Relaxed structures from a DFT study of Re on Ta's site at the 1/2⟨111⟩ screw dislocation in Ta (Im-3m)

They can include metastable forms and reference structures, such as a clean host or a free molecule. Learned potentials proposed many of the starting structures, and made any amorphous part.

The defect in the dipole's cell (ReTa404), relaxed in PBEsol with the first 222 atoms held:
405
Lattice="20.1175 -20.9409 1.3583 20.1175 20.9409 -1.3583 0 0 8.5265" pbc="T T T"
Ta 20.804 17.443 -1.094
Ta 27.516 10.471 -0.531
Ta 15.443 8.143 -0.408
Ta 23.479 8.151 -0.363
Ta 15.443 12.799 -0.393
Ta 23.48 12.792 -0.355
Ta 19.458 5.823 -0.274
Ta 19.456 10.471 -0.34
Ta 23.482 3.508 -0.218
Ta 19.46 15.12 -0.248
Ta 19.476 1.164 -0.065
Ta 19.476 19.778 -0.01
Ta 10.098 3.543 0.249
Ta 4.705 -1.177 0.336
Ta 30.21 1.193 0.26
Ta 30.211 5.833 0.265
Ta 36.921 -1.159 0.41
Ta 11.452 -3.509 0.509
Ta 14.115 5.815 0.529
Ta 26.17 8.152 0.489
Ta 14.104 10.471 0.475
Ta 26.17 12.791 0.496
Ta 26.166 3.521 0.641
Ta 18.118 8.146 0.607
Ta 22.138 10.472 0.596
Ta 18.118 12.797 0.62
Ta 8.746 1.156 0.714
Ta 32.955 1.214 0.72
Ta 22.137 5.828 0.661
Ta 22.138 15.115 0.682
Ta 31.557 -5.825 0.795
Ta 18.129 3.491 0.756
Ta 18.13 17.451 0.797
Ta 7.401 -5.836 0.891
Ta 14.124 1.143 0.868
Ta 22.152 1.173 0.875
Ta 3.366 -3.504 1.169
Ta 35.57 -3.484 1.158
Ta 7.351 -1.213 1.179
Ta 31.56 -1.156 1.185
Ta 28.863 8.154 1.301
Ta 28.854 3.51 1.389
Ta 12.771 8.145 1.365
Ta 12.771 12.797 1.38
Ta 12.771 3.489 1.484
Ta 24.823 5.833 1.543
Ta 16.779 10.472 1.513
Ta 24.824 10.471 1.48
Ta 10.095 -5.832 1.634
Ta 30.208 -3.543 1.65
Ta 10.096 -1.192 1.639
Ta 16.785 5.818 1.579
Ta 20.797 8.15 1.568
Ta 20.796 12.794 1.581
Ta 16.786 15.125 1.607
Ta 24.825 15.109 1.56
Ta 20.803 3.499 1.711
Ta 20.804 17.443 1.748
Ta 16.803 1.158 1.829
Ta 24.821 1.179 1.782
Ta 34.231 -5.815 1.916
Ta 6.049 -3.521 2.023
Ta 31.567 3.509 1.977
Ta 12.84 -1.213 2.105
Ta 28.862 -1.151 2.151
Ta 11.442 5.825 2.249
Ta 2.035 -1.172 2.281
Ta 34.24 -1.143 2.297
Ta 27.516 10.471 2.311
Ta 27.517 5.838 2.362
Ta 15.443 8.143 2.435
Ta 15.443 12.799 2.449
Ta 23.479 8.151 2.48
Ta 19.456 10.471 2.502
Ta 23.48 12.792 2.488
Ta 11.444 1.152 2.59
Ta 27.466 1.213 2.636
Ta 15.453 3.483 2.594
Ta 23.482 3.508 2.624
Ta 19.458 5.823 2.568
Ta 19.46 15.12 2.594
Ta 8.746 -8.153 2.663
Ta 8.739 -3.509 2.764
Ta 19.476 1.164 2.777
Ta 19.476 19.778 2.833
Ta 32.885 -3.49 2.888
Ta 30.21 1.193 3.102
Ta 10.098 3.543 3.091
Ta 30.211 5.833 3.107
Ta 4.705 -1.177 3.178
Ta 36.921 -1.159 3.252
Ta 26.17 8.152 3.331
Ta 14.104 10.471 3.317
Ta 26.17 12.791 3.339
Ta 11.452 -3.509 3.352
Ta 14.115 5.815 3.371
Ta 18.118 8.146 3.449
Ta 22.138 10.472 3.438
Ta 26.166 3.521 3.483
Ta 22.137 5.828 3.503
Ta 18.118 12.796 3.462
Ta 22.138 15.115 3.524
Ta 31.557 -5.825 3.637
Ta 8.746 1.156 3.556
Ta 32.955 1.214 3.562
Ta 18.129 3.491 3.598
Ta 18.13 17.451 3.639
Ta 7.401 -5.836 3.733
Ta 14.124 1.143 3.71
Ta 22.152 1.173 3.717
Ta 3.366 -3.504 4.011
Ta 35.569 -3.484 4
Ta 7.351 -1.213 4.021
Ta 31.56 -1.156 4.027
Ta 28.863 8.154 4.143
Ta 28.854 3.51 4.232
Ta 12.771 8.145 4.207
Ta 12.771 12.797 4.222
Ta 12.771 3.489 4.326
Ta 24.824 10.471 4.322
Ta 16.785 5.818 4.422
Ta 24.823 5.833 4.386
Ta 20.797 8.15 4.41
Ta 16.779 10.472 4.355
Ta 20.796 12.794 4.423
Ta 16.786 15.125 4.449
Ta 24.825 15.109 4.402
Ta 10.095 -5.832 4.476
Ta 30.208 -3.543 4.492
Ta 10.096 -1.192 4.481
Ta 24.821 1.179 4.624
Ta 20.803 3.499 4.553
Ta 20.804 17.443 4.59
Ta 16.803 1.158 4.671
Ta 34.231 -5.815 4.759
Ta 31.567 3.509 4.819
Ta 6.049 -3.521 4.865
Ta 12.84 -1.213 4.947
Ta 28.862 -1.152 4.993
Ta 2.035 -1.172 5.123
Ta 34.24 -1.143 5.139
Ta 11.441 5.825 5.091
Ta 27.517 5.837 5.204
Ta 27.516 10.471 5.153
Ta 15.443 8.143 5.277
Ta 23.479 8.151 5.322
Ta 19.456 10.471 5.344
Ta 15.443 12.799 5.292
Ta 23.48 12.792 5.33
Ta 11.444 1.152 5.432
Ta 15.453 3.483 5.436
Ta 19.458 5.823 5.41
Ta 19.46 15.12 5.436
Ta 8.746 -8.153 5.505
Ta 27.466 1.213 5.478
Ta 23.482 3.508 5.466
Ta 8.739 -3.509 5.606
Ta 19.476 1.164 5.619
Ta 32.885 -3.489 5.73
Ta 19.476 19.778 5.675
Ta 30.21 1.193 5.944
Ta 10.098 3.543 5.934
Ta 30.211 5.833 5.949
Ta 4.705 -1.177 6.02
Ta 36.921 -1.159 6.094
Ta 11.452 -3.509 6.194
Ta 14.115 5.815 6.213
Ta 26.17 8.152 6.173
Ta 14.104 10.471 6.159
Ta 26.17 12.791 6.181
Ta 26.166 3.521 6.325
Ta 22.137 5.828 6.345
Ta 18.118 8.146 6.291
Ta 22.138 10.472 6.28
Ta 18.118 12.796 6.304
Ta 8.746 1.156 6.398
Ta 32.955 1.214 6.405
Ta 18.129 3.491 6.441
Ta 22.138 15.115 6.365
Ta 31.557 -5.825 6.479
Ta 18.13 17.451 6.481
Ta 7.401 -5.836 6.575
Ta 14.124 1.143 6.553
Ta 22.152 1.173 6.559
Ta 35.569 -3.484 6.842
Ta 3.366 -3.504 6.854
Ta 7.351 -1.213 6.863
Ta 31.56 -1.156 6.869
Ta 12.771 8.145 7.049
Ta 28.863 8.154 6.985
Ta 28.854 3.51 7.073
Ta 12.771 12.797 7.063
Ta 12.771 3.489 7.168
Ta 24.823 5.833 7.227
Ta 16.779 10.472 7.197
Ta 24.824 10.471 7.163
Ta 24.825 15.109 7.244
Ta 10.095 -5.832 7.318
Ta 30.208 -3.543 7.334
Ta 10.096 -1.192 7.323
Ta 16.785 5.818 7.263
Ta 20.797 8.15 7.252
Ta 20.796 12.794 7.264
Ta 16.786 15.125 7.291
Ta 20.803 3.499 7.395
Ta 16.803 1.158 7.513
Ta 24.821 1.179 7.466
Ta 34.231 -5.815 7.6
Ta 6.049 -3.521 7.707
Ta 31.567 3.509 7.661
Ta 12.839 -1.213 7.789
Ta 28.862 -1.152 7.835
Ta 11.442 5.825 7.933
Ta 2.035 -1.172 7.965
Ta 34.24 -1.143 7.981
Ta 27.517 5.838 8.046
Ta 8.746 -8.153 8.347
Ta 11.444 1.152 8.274
Ta 27.466 1.213 8.32
Ta 15.453 3.483 8.277
Ta 8.739 -3.509 8.448
Ta 32.885 -3.489 8.572
Ta 11.429 10.471 -0.602
Ta 34.258 3.522 -0.124
Ta 6.073 5.817 -0.014
Ta 15.486 -1.181 0.116
Ta 10.094 8.146 0.262
Ta 27.535 -3.489 0.415
Ta 27.532 -8.144 0.531
Ta 11.443 -8.153 0.599
Ta 4.734 3.49 0.743
Ta 18.155 -1.173 1.024
Ta 26.181 -1.144 1.031
Ta 32.907 5.838 1.009
Ta 22.175 -3.492 1.145
Ta 8.747 5.827 1.104
Ta 18.168 -15.111 1.212
Ta 18.169 -5.83 1.233
Ta 22.182 -12.785 1.287
Ta 18.179 -10.471 1.31
Ta 22.183 -8.155 1.299
Ta 14.141 -3.521 1.258
Ta 14.137 -12.789 1.406
Ta 26.2 -10.47 1.417
Ta 14.137 -8.152 1.414
Ta 26.189 -5.816 1.373
Ta 3.385 1.162 1.49
Ta 10.096 -10.47 1.63
Ta 30.211 -8.145 1.635
Ta 35.602 1.179 1.562
Ta 20.829 -19.774 1.909
Ta 7.42 3.492 1.853
Ta 20.83 -1.166 1.965
Ta 16.822 -17.435 2.084
Ta 20.847 -15.111 2.147
Ta 16.824 -3.507 2.114
Ta 24.851 -3.487 2.15
Ta 31.562 8.155 2.079
Ta 20.848 -5.829 2.173
Ta 11.429 10.471 2.24
Ta 16.83 -12.784 2.254
Ta 24.855 -12.796 2.292
Ta 20.849 -10.47 2.288
Ta 16.831 -8.157 2.261
Ta 24.854 -8.145 2.306
Ta 12.795 -10.47 2.432
Ta 12.791 -5.838 2.38
Ta 6.065 1.145 2.444
Ta 28.876 -10.47 2.497
Ta 28.862 -5.826 2.493
Ta 38.273 1.175 2.46
Ta 34.259 3.524 2.718
Ta 6.07 5.819 2.826
Ta 23.502 -1.159 2.913
Ta 19.501 -17.434 2.993
Ta 19.503 -3.506 3.029
Ta 15.486 -1.18 2.959
Ta 23.512 -15.11 3.144
Ta 19.503 -12.803 3.146
Ta 10.092 8.146 3.104
Ta 15.487 -15.104 3.18
Ta 23.54 -10.47 3.211
Ta 19.503 -8.139 3.157
Ta 15.488 -5.837 3.197
Ta 23.514 -5.83 3.171
Ta 15.496 -10.47 3.27
Ta 27.533 -3.49 3.257
Ta 27.529 -12.793 3.36
Ta 11.445 -8.154 3.441
Ta 27.528 -8.147 3.375
Ta 4.734 3.49 3.586
Ta 32.908 5.839 3.85
Ta 22.175 -17.443 3.946
Ta 18.156 -1.175 3.866
Ta 26.181 -1.143 3.873
Ta 8.747 5.827 3.945
Ta 22.176 -3.497 3.986
Ta 18.171 -15.107 4.06
Ta 22.159 -12.742 4.141
Ta 18.172 -5.834 4.08
Ta 14.143 -3.522 4.1
Ta 14.141 -12.787 4.246
Ta 18.229 -10.47 4.165
Ta 22.159 -8.2 4.153
Ta 26.187 -5.818 4.212
Ta 26.195 -10.47 4.265
Ta 14.141 -8.153 4.254
Ta 3.384 1.163 4.332
Ta 35.602 1.179 4.404
Ta 10.095 -10.47 4.472
Ta 30.209 -8.146 4.477
Ta 7.42 3.493 4.695
Ta 20.83 -19.773 4.751
Ta 20.83 -1.167 4.806
Ta 16.825 -17.432 4.928
Ta 31.562 8.154 4.921
Ta 20.847 -15.103 4.99
Ta 20.847 -5.837 5.015
Ta 16.827 -3.512 4.957
Ta 24.851 -3.487 4.992
Ta 16.839 -12.783 5.096
Ta 24.851 -12.791 5.134
Re 20.847 -10.47 5.082
Ta 16.839 -8.158 5.104
Ta 24.85 -8.15 5.148
Ta 11.429 10.471 5.083
Ta 12.792 -5.838 5.221
Ta 12.794 -10.47 5.274
Ta 28.87 -10.47 5.339
Ta 28.861 -5.826 5.334
Ta 6.065 1.145 5.287
Ta 38.272 1.175 5.301
Ta 34.259 3.523 5.56
Ta 6.069 5.819 5.668
Ta 19.502 -17.435 5.835
Ta 15.486 -1.18 5.801
Ta 23.501 -1.16 5.755
Ta 19.503 -3.505 5.872
Ta 10.093 8.147 5.947
Ta 15.486 -15.104 6.022
Ta 23.516 -15.117 5.978
Ta 19.541 -12.74 5.985
Ta 23.466 -10.471 6.048
Ta 19.54 -8.202 5.997
Ta 15.488 -5.837 6.039
Ta 23.517 -5.824 6.004
Ta 15.489 -10.47 6.104
Ta 27.534 -3.491 6.099
Ta 27.529 -12.794 6.202
Ta 27.528 -8.147 6.217
Ta 11.445 -8.153 6.283
Ta 4.736 3.485 6.428
Ta 18.154 -1.175 6.707
Ta 26.181 -1.144 6.715
Ta 32.907 5.838 6.691
Ta 22.175 -17.443 6.788
Ta 22.176 -3.497 6.829
Ta 8.747 5.828 6.787
Ta 18.174 -15.101 6.894
Ta 18.176 -5.84 6.914
Ta 14.143 -3.522 6.942
Ta 22.194 -12.806 6.979
Ta 18.154 -10.471 7.004
Ta 22.194 -8.135 6.99
Ta 14.141 -12.786 7.088
Ta 26.186 -10.47 7.098
Ta 14.141 -8.154 7.096
Ta 26.185 -5.818 7.055
Ta 3.384 1.161 7.174
Ta 35.602 1.18 7.246
Ta 10.095 -10.47 7.314
Ta 30.21 -8.146 7.319
Ta 7.421 3.491 7.538
Ta 20.829 -19.775 7.592
Ta 20.829 -1.166 7.648
Ta 16.825 -17.431 7.77
Ta 20.842 -15.11 7.832
Ta 16.826 -3.512 7.8
Ta 24.853 -3.483 7.835
Ta 31.56 8.154 7.763
Ta 16.832 -12.789 7.939
Ta 20.846 -10.471 7.876
Ta 16.834 -8.152 7.947
Ta 20.844 -5.831 7.858
Ta 24.857 -12.794 7.976
Ta 24.856 -8.148 7.991
Ta 12.789 -10.47 8.118
Ta 12.791 -5.838 8.063
Ta 6.065 1.145 8.129
Ta 38.271 1.173 8.144
Ta 28.87 -10.47 8.182
Ta 28.862 -5.827 8.176
Ta 23.501 -1.158 8.597
Ta 19.501 -17.439 8.675
Ta 19.503 -3.501 8.711
Ta 23.518 -15.122 8.826
Ta 19.514 -12.783 8.839
Ta 15.482 -15.107 8.862
Ta 23.515 -10.471 8.903
Ta 19.514 -8.159 8.851
Ta 15.484 -5.834 8.879
Ta 23.519 -5.819 8.852
Ta 27.533 -12.796 9.043
Ta 15.483 -10.47 8.952
Ta 22.174 -17.448 9.631
